B4O11Sc2Sr2 (space group P-1)
functional: HSE
computed Eg (direct): 6.50 eV

Al15AsGa32O72 (space group P3)
functional: r²SCAN
volume per atom: 9.3 Å3/atom

CHf8Pd48Ti8 (space group P3m1), no spin
functional: r²SCAN
volume per atom: 15.2 Å3/atom

defect chalcopyrite Ga2MnSe4, gap: G0W0, wavelength: 589, thickness: 500
functional: r²SCAN with independent particles and G0W0's gap
α at λ = 589 nm: 0.00 per μm
photovoltaic efficiency limit for an absorber thickness of 500 nm: 3.5 %
high-frequency dielectric constant ε∞ in the independent-particle approximation: 6.02
Abbe's number: 12.3

Al2CO (space group P63mc)
functional: G₀W₀@r²SCAN
computed fundamental band gap from G₀W₀: 3.09 eV

Ba3O6Se (space group R-3)
functional: r²SCAN
computed band gap Eg: 3.48 eV

(210)-oriented Heusler Co2GeMn surface
functional: RPBE
specific surface energy: 1.94 J/m2

CdTe2Tl2 (space group P21/c), neutral vacant Te site
functional: r²SCAN+rVV10
change in total supercell magnetisation on introducing a vacancy: 0.00 μB